Calculated properties

## (-111) facet of monoclinic HfO₂, bare before replacement of O by 2 Br at 3.1 nm⁻², recoil ejection of HfBr from the surface, kick along the outward normal to the group HfBr as a whole with ligands that it shared with its neighbours, which has 4 Hf-O, 1 Hf-Br and 1 Br-Hf bonds to the surface and whose Hf lies 2.50 Å below the highest atom, 1.31 nm² cell at 0 K, one trajectory after a recoil of 27.44 eV, the departing fragment being the kicked atoms with any ligands that hung on them, less any that have broken away
r2SCAN molecular dynamics results
kinetic energy of the departing fragment along the normal (at 13.03 fs): 25.19 eV
kinetic energy of the departing fragment along the normal (at 23.35 fs): 22.37 eV
kinetic energy of the departing fragment along the normal (at 36.22 fs): 19.23 eV
kinetic energy of the departing fragment along the normal (at 49.63 fs): 16.31 eV
kinetic energy of the departing fragment along the normal (at 65.52 fs): 12.99 eV
kinetic energy of the departing fragment along the normal (at 81.68 fs): 10.48 eV

## (111) surface of aluminum, initially bare, with 14.5 hydrogen atoms added per square nanometer, recoil ejection of AlH from the surface, kick along the outward normal to the group AlH as a whole, which has 3 Al-H bonds to the surface and whose Al lies 1.58 Å below the highest atom, 0.83 nm² cell at 0 K, one trajectory after a recoil of 4.146 eV, the departing fragment being the kicked atoms with any ligands that hung on them, less any that have broken away
r2SCAN molecular dynamics results
kinetic energy of the departing fragment along the normal (at 116.72 fs): 0.67 eV
kinetic energy of the departing fragment along the normal (at 141.55 fs): 0.44 eV

## Si₀.₅Ge₀.₅(100):OH,H with OH at the Si and H at the Ge of each dimer, alternating sides of the row, recoil ejection of GeH from the surface, kick along the outward normal to the group GeH as a whole, which has 3 Ge-Si bonds to the surface and whose Ge lies 2.14 Å below the highest atom, 1.22 nm² cell at 0 K, one trajectory after a recoil of 8.597 eV, the departing fragment being the kicked atoms with any ligands that hung on them, less any that have broken away
r2SCAN molecular dynamics results
kinetic energy of the departing fragment along the normal (at 11.8 fs): 7.58 eV
kinetic energy of the departing fragment along the normal (at 23.8 fs): 5.60 eV
kinetic energy of the departing fragment along the normal (at 37.3 fs): 3.63 eV
kinetic energy of the departing fragment along the normal (at 56.15 fs): 2.02 eV
kinetic energy of the departing fragment along the normal (at 81.43 fs): 1.07 eV
kinetic energy of the departing fragment along the normal (at 112.32 fs): 0.77 eV

## initially bare amorphous InGaZnO₄, with O replaced by 2 F at 7.7 per nm², recoil ejection of InF from the surface, kick along the outward normal to the group InF as a whole with ligands that it shared with its neighbours, which has 2 In-O, 3 In-F and 1 F-Zn bonds to the surface and whose In lies 1.78 Å below the highest atom, 1.16 nm² cell at 0 K, one trajectory after a recoil of 9.486 eV, the departing fragment being the kicked atoms with any ligands that hung on them, less any that have broken away
r2SCAN molecular dynamics results
remark: may be off, as the trajectory didn't conserve energy well; a learned potential made the glass
kinetic energy of the departing fragment along the normal (at 157.57 fs): 1.04 eV
kinetic energy of the departing fragment along the normal (at 214.37 fs): 0.41 eV
kinetic energy of the departing fragment along the normal (at 289.99 fs): 0.38 eV